First-principles data

1. rhombohedral NaGaO₂ [R3̄m], compare: structure: BEEF-vdW E_f (BEEF-vdW) -1.811 eV per atom, formation energy uncertainty from the BEEF-vdW ensemble 0.205 eV per atom, ensemble standard deviation of the energy relative to the lower-energy structure reported in its trial 33 meV per atom, ensemble fraction with E < E(lower structure reported in the trial) 2 %
2. cubic NaLaO₂ [Fd3̄m], compare: structure: BEEF-vdW E_f (BEEF-vdW) -2.672 eV per atom, formation energy uncertainty from the BEEF-vdW ensemble 0.259 eV per atom, ensemble standard deviation of the energy relative to the lower-energy structure reported in its trial 20 meV per atom, ensemble fraction with E < E(lower structure reported in the trial) 0.0 %